First-principles data

r²SCAN+rVV10 predicts that C<sub>4</sub>H<sub>8</sub>Cl<sub>3</sub>GaO (No. 11) has a 4s orbital population per Ga atom (occupied states) of 0.8, an occupied Ga 4s band center relative to the valence band maximum of -7.39 eV, a 4p orbital population per Ga atom (occupied states) of 0.9, an occupied Ga 4p band center relative to the valence band maximum of -2.28 eV, a 1s orbital population per H atom (occupied states) of 0.7 and an occupied H 1s band center relative to the valence band maximum of -3.79 eV.